First-principles data

CsUAuSe3(110) (Cmcm, no. 63), 4.0 Å thick film by PBEsol => ionisation energy 3.59 eV
Ba2Se3(010) (Cmc21, no. 36), 13.2 Å thick film by PBEsol => ionisation energy 4.34 eV
MgLa2O4(110) (Cmce, no. 64), 10.0 Å thick film by WC => ionisation energy 4.57 eV
Rb2Pd3S4 (Fddd), (010) surface, 5.4 Å film by r2SCAN => ionisation energy 3.65 eV
InBiTe(010) (Pnma, no. 62), 8.9 Å thick film by vdW-DF3-opt2 => ionisation energy 4.76 eV
LuSeO3F(010) (P21/m, no. 11), 13.8 Å thick film by r2SCAN+rVV10 => ionisation energy 7.01 eV
Cu2FeAlO4(11-20) (P-3m1, no. 164), 7.0 Å thick film by BEEF-vdW (remark: doubtful: the run may have ended in a false, metastable or unconverged electronic or spin state) => ionisation energy 4.92 eV
Ga5NP4(100) (Imm2, no. 44), 7.4 Å thick film by PBEsol => ionisation energy 5.51 eV